Calculated properties

Q: What does DFT-LDA give for the (0 1 0) surface of yttrium hafnium phosphide (Y5HfP6) (C2/m, no. 12) (5.9 Å slab) (remark: doubtful: it includes the strain energy of another functional's geometry)?
A: The surface energy per unit area is 1.78 J m⁻².

Task: estimate the DFT (r2SCAN) result for the (11-20) surface of CrSi2-type TaGe2 (9.1 Å slab).
Answer: surface energy per unit area 1.50 J m⁻²

Q: What does DFT (r2SCAN) give for the (1 1 0) surface of Heusler GaNi2Nb (Fm-3m, no. 225) (8.4 Å slab)?
A: The surface energy per unit area is 2.00 J m⁻².

Task: estimate the hybrid DFT (HSE06) result for the (11-20) surface of scandium silver telluride (ScAgTe2) (R3m, no. 160) (8.4 Å slab).
Answer: surface energy per unit area 0.35 J m⁻²

Q: What does MACE-MPA-0 (machine-learned potential) give for the (1 1 0) surface of MnRuNiAl intermetallic (F-43m, no. 216) (6.2 Å slab)?
A: The surface energy per unit area is 1.94 J m⁻².

Task: estimate the HSEsol result for the (11-20) surface of gold indium antimonide (AuInSb) (P3m1, no. 156) (10.1 Å slab) (remark: doubtful: it includes the strain energy of another functional's geometry).
Answer: surface energy per unit area 0.67 J m⁻²

Q: What does PET-OMat-S (machine-learned potential) give for the (11-20) surface of V3Ru4Zn (R-3m) (8.4 Å film)?
A: The surface energy per unit area is 2.35 J m⁻².

Q: What does HISS+SOC give for the (11-20) surface of Zn2HgS2Se (P3m1, no. 156) (6.0 Å slab) (remark: doubtful: it includes the strain energy of another functional's geometry)?
A: The surface energy per unit area is 0.39 J m⁻².

Task: estimate the GAM result for the (1 0 0) surface of Zr6AuAg intermetallic (I4/mmm, no. 139) (11.2 Å slab) (remark: doubtful: it includes the strain energy of another functional's geometry).
Answer: surface energy per unit area 1.87 J m⁻²

Task: estimate the DFT (r2SCAN) result for the (001) surface of K2TiBr4I2 (C2/m) (18.7 Å film).
Answer: surface energy per unit area 0.07 J m⁻²

Q: What does DFT (PBEsol) give for the (0 1 0) surface of Sc5SeS5 (P-1, no. 2) (16.4 Å slab)?
A: The surface energy per unit area is 1.58 J m⁻².

Task: estimate the DFT (r2SCAN) result for the (110) surface of BaHfWN4 (P21/m) (7.9 Å film).
Answer: surface energy per unit area 0.91 J m⁻²

Q: What does DFT (r2SCAN) give for the (1 1 0) surface of MgZr3Ti2 intermetallic (P4/mmm, no. 123) (6.4 Å slab)?
A: The surface energy per unit area is 1.61 J m⁻².

Q: What does HISS give for the (11-20) surface of CdGeTeO6 (P312, no. 149) (5.1 Å slab) (remark: doubtful: it includes the strain energy of another functional's geometry)?
A: The surface energy per unit area is 1.35 J m⁻².

Task: estimate the DFT-LDA result for the (1 0 0) surface of TiZr2GeO8 (Cmmm, no. 65) (9.9 Å slab) (remark: doubtful: it includes the strain energy of another functional's geometry).
Answer: surface energy per unit area 1.21 J m⁻²

Q: What does PET-OMat-S (machine-learned potential) give for the (1 0 0) surface of Zn5S2Te3 (I-4m2, no. 119) (6.2 Å slab) (remark: doubtful: the cells may differ in a second way, such as a distortion that only some of them made, so their differences needn't come from the stated change)?
A: The surface energy per unit area is 0.28 J m⁻².